First-principles data

HSE06+D3(BJ) gives a Ge-on-Sb substitution (next to 6 Se) in rhombohedral Sb2Se2Te [R3m] (1 of 14 replaced) (remark: doubtful: it includes the strain energy of another functional's geometry) a substitution energy E_sub of 0.43 eV.
r2SCAN predicts that an Ag-on-Hg substitution in triclinic SrHgAs2O7 [P-1] (1 of 4 replaced) has a total spin moment per cell of 1 μB and a largest single-site spin moment (m_max) of 0.502 μB.
HSE06 gives the (101) surface of Co3Si [I4/mcm] (4.0 Å film) a DOS near EF (about ±0.2 eV) of 0.218 states/eV per atom, a near-EF spin polarization of 13.24 % and a largest single-site spin moment (m_max) of 1.984 μB.
Experiment gives undoped SiC (2H, P63mc) a band gap of 3.2 eV. SCAN0 predicts that a Se-on-Si substitution in 2H-carborundum (1 of 18 replaced) has a calculated largest Eg near the Fermi energy of 1.347 eV and a calculated highest occupied to lowest unoccupied eigenvalue gap of 1.244 eV.
PBEsol predicts that SnSiO4 [C2221] has an average electron effective mass of 0.54 m₀.
PBEsol predicts that the (100) surface of InGa3AlP5 [Imm2] (3.9 Å film) has an E_vac − E_CBM of 3.79 eV.
r2SCAN gives orthorhombic TaNb3O8F4 [Pmm2] an energy of mixing ΔE_mix (reference states: TaO2F and NbO2F, both in space group Imma) of -0.747 meV per atom.
r2SCAN+D3(BJ) gives trigonal RbPtO6I [P312] an average electron effective mass of 1.91 m₀.
HISS predicts that the (10-10) surface plane of rhombohedral PtNi3 [R-3m] (5.3-Å-thick slab) has a calculated energy gap of 0.00 eV.
r2SCAN+D3(BJ) gives orthorhombic BaPbO2 [Pmc21] a mean atomic volume of 19.7 Å3/atom.
r2SCAN+rVV10 predicts that a sheet of HfSn2S4Se2 [C2/m] (2 layers) has a calculated energy gap of 0.80 eV.
PBEsol gives Mo substituting for Ge (site 2 of 2) in 4H-Ge [P63/mmc] (1 in 32) a calculated highest occupied to lowest unoccupied eigenvalue gap of 0.000 eV.